Calculated properties

At the DFT-PBEsol level, Mg2ZrTiO6 (I4mm, tetragonal) shows a minimum optical phonon frequency ω_min at the Γ point (imaginary modes negative) of -159.5 cm⁻¹. At the DFT-PBEsol level, Ge3Si11 (Imm2) (at 6 GPa) shows a calculated minimum direct energy gap of 0.257 eV. According to rev-vdW-DF2, ZnCdSnO3 (P4mm, tetragonal) has a volume of 16.0 A^3/atom. According to DFT (LDA), ZrVSiGe (Pmm2, orthorhombic) has a DOS within ~0.2 eV of EF of 0.558 states/eV per atom. According to DFT-r2SCAN, cubic perovskite CsCdF3 (biaxial ε∥ = -2%, (001) plane) has a minimum optical phonon frequency ω_min at the Γ point (imaginary modes negative) of 83.32 cm⁻¹. At the DFT-HSE06 level, GeHf2O6 (C222, orthorhombic) (biaxial ε∥ = +2%, (100) plane) shows a calculated electronic band gap of 5.82 eV. According to MEAM (force field), MnFe2Ni (C2/m) has a bulk modulus of 160 GPa. According to BLYP, NaSr2Ta3O10 (P4/mmm, tetragonal) has a calculated minimum direct energy gap of 2.480 eV.